Within PBEsol, BrCuIK (R3m) (1.5 GPa) is found to have a mean electron effective mass of 0.25 m_e.
Cs2CO3 (P63/mcm) (on the lattice of Tl2CO3) was studied in PBE, where its mean electron effective mass equals 0.54 m_e.
hexagonal WO3 (P6/mmm) (+1% uniaxial strain along [11-20]) was studied in PBE, where its mean electron effective mass equals 0.26 m_e. Experimentally, unstrained WO3 (P21/c) has an electron mass of 0.9 m_e (298 K, approximate value).
GaN2Y (R-3m) (same cell size and shape as ScGaN2) was studied in WC, where its mean electron effective mass equals 0.37 m_e.
AlInO3 (R3c) was studied in LDA, where its mean electron effective mass equals 0.30 m_e.
Within PBEsol, InN2Y (Cm) ((010)-plane biaxial strain: +1.2%) is found to have a mean electron effective mass of 0.16 m_e.
GaInO3 (R32) (-2.25% equibiaxial strain in (0001), other strain components zero) was studied in PBE, where its mean electron effective mass equals 0.19 m_e.
MgCd4ZnS6 (P3m1) (-2.4% biaxial strain in the (10-10) plane) was studied in GLLB-SC, where its mean electron effective mass equals 0.21 m_e.
Within r²SCAN, ordered Sn0.25Si0.75C (Amm2) is found to have a mean electron effective mass of 0.29 m_e.
Within revTPSS, ordered SnS1.75Se0.25 (R3m) (+2% strain applied along the [0001] axis) is found to have a mean electron effective mass of 0.44 m_e.
Within MS2, AlAs4BGa2 (Pm) (ε = +1.5% along [100], all other strain components zero) is found to have a mean electron effective mass of 0.20 m_e.
HfO9Sr3TiZr (Amm2) (10 GPa) was studied in LDA, where its mean electron effective mass equals 0.57 m_e.
Within PBE, HfZr3O8 (Amm2) (+1.5% uniaxial strain along [010]) is found to have a mean electron effective mass of 0.86 m_e.
AuClILi (Pmm2) was studied in LDA, where its mean electron effective mass equals 0.24 m_e.
CdO6Si2Zn (R3) (+4.5% equibiaxial strain in (0001), other strain components zero) was studied in GLLB-SC, where its mean electron effective mass equals 0.34 m_e.
Within SCAN, ordered Ge0.5Si0.5O2 (F-43m) (same cell size and shape as SnSiO4) is found to have a mean electron effective mass of 0.38 m_e.
A 2D sheet of Bi2SeTe2 (biaxial in-plane strain ε = +0.75%) was studied in PBE+D3, where its mean electron effective mass equals 0.09 m_e.
Within r2SCAN+rVV10, Bi3K5Sr2 (I4/mmm) is found to have a mean electron effective mass of 0.12 m_e.
Within PBEsol, Li2Se4SnZn (I-4) ((001)-plane biaxial strain: +1%) is found to have a mean electron effective mass of 0.24 m_e.
Within LDA, ordered AlSe0.75S0.25 (P3m1) is found to have a mean electron effective mass of 0.76 m_e.
Within PBE, LuNbO4 (Cmmm) is found to have a mean electron effective mass of 0.88 m_e.
Within rev-vdW-DF2, ScGe2SbTe5 (P3m1) (+0.75% biaxial strain in the (0001) plane) is found to have a mean electron effective mass of 0.57 m_e.
Within PBE, Pb2SeTe2Zn (P3m1) is found to have a mean electron effective mass of 0.19 m_e.
AgO3Ta (Pm-3m) ((001)-plane biaxial strain: -2%) was studied in r²SCAN, where its mean electron effective mass equals 0.36 m_e.